Calculated properties

Ba₂Hg₂O₃I₂ (space group C2/m, no. 12) / DFT-LDA / theoretical direct band gap 1.95 eV
LiCaBi (space group Pnma, no. 62) / GW (G₀W₀@HSE06) / theoretical energy band gap 1.5 eV
CrNbOF5 (space group P1) / r²SCAN+rVV10 / magnetic moment per atom 0.5 μB/atom
Cr₅Si₃ (space group I4/mcm, no. 140) / DFT (PBE) / bulk modulus K 226 GPa
NaInF₄ (space group P2₁/c, no. 14) / r2SCAN meta-GGA / magnetic moment per atom 0.0 μB/atom
Ba2SrPb2O7 (space group Cc) / r2SCAN meta-GGA / volume per atom 17 A^3/atom
PtXeF₆ (space group P1̄, no. 2) / r²SCAN+D4 / E_form -1.1 eV atom⁻¹
La₃Re₂N₇ (space group I4/mmm, no. 139) / r2SCAN meta-GGA / magnetic moment per atom 0.2 μB/atom